{"compound": "Y3Pd2Ga7", "space_group": "R-3m", "system": "on the lattice of Y3Pd2Al7", "method": "r2SCAN meta-GGA", "mean distance to the nearest neighbour [Å]": 2.744, "mean distance from the Ga site to its first shell of neighbours [Å]": 2.720}
{"compound": "ruthenium platinum nickel silicide (RuPt4NiSi4)", "space_group": "#38", "system": "+1% strain along [100], no Poisson relaxation", "method": "r2SCAN meta-GGA", "mean distance to the nearest neighbour [Å]": 2.444, "shortest distance from Ru to its first shell of neighbours [Å]": 2.385, "longest distance from Ru to its first shell of neighbours [Å]": 2.784}
{"compound": "lead zinc tin telluride (Pb2ZnSnTe4)", "space_group": "#10", "system": "at the lattice parameters of Pb2CdSnTe4", "method": "r2SCAN meta-GGA", "mean distance to the nearest neighbour [Å]": 3.109, "mean distance from the Zn site to its 6 nearest neighbours [Å]": 3.033}
{"compound": "hafnium cobalt germanide (HfCoGe)", "space_group": "#62", "system": "under biaxial strain of +4.5% in the (010) plane, other dimensions fixed", "method": "r2SCAN meta-GGA", "mean distance to the nearest neighbour [Å]": 2.531, "shortest distance from Co to its first shell of neighbours [Å]": 2.433, "longest distance from Co to its first shell of neighbours [Å]": 2.585}
{"compound": "BaLiZnAl intermetallic", "space_group": "#160", "system": "at the lattice parameters of BaCuZnAl", "method": "r2SCAN meta-GGA", "mean distance to the nearest neighbour [Å]": 2.736, "mean distance from the Li site to its 6 nearest neighbours [Å]": 2.620}
{"compound": "platinum manganese oxide (PtMnO2)", "space_group": "#166", "system": "at the lattice parameters of PtCoO2", "method": "r2SCAN meta-GGA", "mean distance to the nearest neighbour [Å]": 1.932, "mean distance from the Mn site to its 6 nearest neighbours [Å]": 1.925}
{"compound": "CrTiNbN3", "space_group": "P3m1", "system": "+2.25% biaxial strain in the (10-10) plane, other dimensions held", "method": "GGA-PBEsol", "mean distance to the nearest neighbour [Å]": 2.099, "shortest distance from N to its first shell of neighbours [Å]": 2.063, "longest distance from N to its first shell of neighbours [Å]": 2.225}
{"compound": "Al4NbGa3", "space_group": "I4/mmm", "system": "on the lattice of Zr4NbGa3", "method": "r2SCAN meta-GGA", "mean distance to the nearest neighbour [Å]": 2.803, "mean distance from the Al site to its 14 nearest neighbours [Å]": 3.117}
{"compound": "D019 MoCo3", "space_group": "#194", "system": "-3% strain along [1-100], no Poisson relaxation", "method": "GGA-PBEsol", "mean distance to the nearest neighbour [Å]": 2.412, "shortest distance from Mo to its first shell of neighbours [Å]": 2.463, "longest distance from Mo to its first shell of neighbours [Å]": 2.520}
{"compound": "ytterbium gold boride (YbAu3B2)", "space_group": "#191", "system": "at the lattice parameters of YbRh3B2", "method": "r2SCAN meta-GGA", "mean distance to the nearest neighbour [Å]": 2.280, "mean distance from the Au site to its 4 nearest neighbours [Å]": 2.155}
{"compound": "palladium tin bismuth antimonide (PdSnBiSb)", "space_group": "#6", "system": "at the lattice parameters of NiSnBiSb", "method": "GGA-PBEsol", "mean distance to the nearest neighbour [Å]": 2.769, "mean distance from the Pd site to its 4 nearest neighbours [Å]": 2.760}
{"compound": "cristobalite-type GeO2", "space_group": "#92", "system": "under biaxial strain of +2.4% in the (100) plane, other dimensions fixed", "method": "HSE06 hybrid DFT", "mean distance to the nearest neighbour [Å]": 1.735, "shortest distance from Ge to its first shell of neighbours [Å]": 1.734, "longest distance from Ge to its first shell of neighbours [Å]": 1.739}
{"compound": "BaAgAlGa2 intermetallic", "space_group": "#44", "system": "at the lattice parameters of BaAgInGa2", "method": "r2SCAN meta-GGA", "mean distance to the nearest neighbour [Å]": 2.882, "mean distance from the Al site to its 4 nearest neighbours [Å]": 2.736}
{"compound": "Pb5 S2 Se2 Te1", "space_group": "#71", "system": "at the lattice parameters of Ba5Se2S2Te", "method": "HSE06 hybrid DFT", "mean distance to the nearest neighbour [Å]": 3.084, "mean distance from the Pb site to its 6 nearest neighbours [Å]": 3.324}
{"compound": "TiW2Al5 intermetallic", "space_group": "#123", "system": "+1% strain along [110], no Poisson relaxation", "method": "r2SCAN meta-GGA", "mean distance to the nearest neighbour [Å]": 2.736, "shortest distance from Ti to its first shell of neighbours [Å]": 2.736, "longest distance from Ti to its first shell of neighbours [Å]": 2.808}
{"compound": "samarium iron carbide (SmFe2C2)", "space_group": "#139", "system": "under biaxial strain of +3% in the (100) plane, other dimensions fixed", "method": "GGA-PBEsol", "mean distance to the nearest neighbour [Å]": 2.117, "shortest distance from Fe to its first shell of neighbours [Å]": 1.894, "longest distance from Fe to its first shell of neighbours [Å]": 1.929}
{"compound": "calcium osmium bismuth oxide (Ca2OsBiO6)", "space_group": "#148", "system": "under biaxial strain of -3% in the (0001) plane, other dimensions fixed", "method": "HSE06 hybrid DFT", "mean distance to the nearest neighbour [Å]": 2.038, "shortest distance from O to its first shell of neighbours [Å]": 1.948, "longest distance from O to its first shell of neighbours [Å]": 1.948}
{"compound": "yttrium sulfide (Y5S6)", "space_group": "#12", "system": "[010], [001] shear strain component = +2.25%", "method": "r2SCAN meta-GGA", "mean distance to the nearest neighbour [Å]": 2.730, "shortest distance from Y to its first shell of neighbours [Å]": 2.719, "longest distance from Y to its first shell of neighbours [Å]": 2.785}
{"compound": "AuSi4Sb2", "space_group": "C2/m", "system": "+2% biaxial strain in the (001) plane, other dimensions held", "method": "r2SCAN meta-GGA", "mean distance to the nearest neighbour [Å]": 2.520, "shortest distance from Sb to its first shell of neighbours [Å]": 2.636, "longest distance from Sb to its first shell of neighbours [Å]": 3.121}
{"compound": "ScPt2Cu intermetallic", "space_group": "#123", "system": "at the lattice parameters of ScPt2Hg", "method": "r2SCAN meta-GGA", "mean distance to the nearest neighbour [Å]": 2.886, "mean distance from the Cu site to its 12 nearest neighbours [Å]": 2.911}
{"compound": "IrCu5", "space_group": "Cmmm", "system": "on the lattice of IrNi5", "method": "GGA-PBEsol", "mean distance to the nearest neighbour [Å]": 2.464, "mean distance from the Cu site to its 12 nearest neighbours [Å]": 2.498}
{"compound": "wurtzite InP", "system": "[0001], [1-100] shear strain component = +0.75%", "method": "HSE06 hybrid DFT", "mean distance to the nearest neighbour [Å]": 2.551, "shortest distance from P to its first shell of neighbours [Å]": 2.550, "longest distance from P to its first shell of neighbours [Å]": 2.560}
{"compound": "As1 Ga1 N4 Sb4", "space_group": "#119", "system": "at the lattice parameters of In4GaN4As", "method": "r2SCAN meta-GGA", "mean distance to the nearest neighbour [Å]": 2.156, "mean distance from the Sb site to its first shell of neighbours [Å]": 2.190}
{"compound": "beryllium telluride (BeTe)", "space_group": "#216", "system": "[110], [001] shear strain component = +2.25%", "method": "HSE06 hybrid DFT", "mean distance to the nearest neighbour [Å]": 2.424, "shortest distance from Te to its first shell of neighbours [Å]": 2.424, "longest distance from Te to its first shell of neighbours [Å]": 2.452}
{"compound": "C22H32Se4", "space_group": "#2", "system": "at the lattice parameters of C22H32S4", "method": "r²SCAN+D3(BJ)", "mean distance to the nearest neighbour [Å]": 1.186, "mean distance from the Se site to its 2 nearest neighbours [Å]": 1.888}
{"compound": "Cu2MnGa intermetallic", "space_group": "#225", "system": "↑↑↓↓ spin order", "method": "GGA-PBEsol", "mean distance to the nearest neighbour [Å]": 2.533}
{"compound": "Ti2Ag3Al3 intermetallic", "space_group": "#47", "system": "at the lattice parameters of Ti2Zn3Al3", "method": "r2SCAN meta-GGA", "mean distance to the nearest neighbour [Å]": 2.719, "mean distance from the Ag site to its 12 nearest neighbours [Å]": 2.773}
{"compound": "V2TiS4Se2", "space_group": "P3m1", "system": "on the lattice of V2CrS4Se2", "method": "rev-vdW-DF2", "mean distance to the nearest neighbour [Å]": 2.407, "mean distance from the Ti site to its 6 nearest neighbours [Å]": 2.519}
{"compound": "hafnium tantalum tin sulfide (HfTaSnS6)", "space_group": "#156", "system": "at the lattice parameters of HfTaSnSe6", "method": "r²SCAN+D3(BJ)", "mean distance to the nearest neighbour [Å]": 2.558, "mean distance from the S site to its 3 nearest neighbours [Å]": 2.558}
{"compound": "C10H6As4O4", "space_group": "#69", "system": "under biaxial strain of +2.4% in the (001) plane, other dimensions fixed", "method": "r²SCAN+D3(BJ)", "mean distance to the nearest neighbour [Å]": 1.272, "shortest distance from H to its first shell of neighbours [Å]": 0.973, "longest distance from H to its first shell of neighbours [Å]": 1.076}
{"compound": "Br1 P1 Pb1 Sr1", "space_group": "#160", "system": "at the lattice parameters of BaSrPBr", "method": "r2SCAN meta-GGA", "mean distance to the nearest neighbour [Å]": 3.058, "mean distance from the Pb site to its 6 nearest neighbours [Å]": 3.434}
{"compound": "As2 Ge1 O8 Pb1", "space_group": "#12", "system": "at the lattice parameters of BaGeAs2O8", "method": "r2SCAN meta-GGA", "mean distance to the nearest neighbour [Å]": 1.791, "mean distance from the Pb site to its 10 nearest neighbours [Å]": 2.910}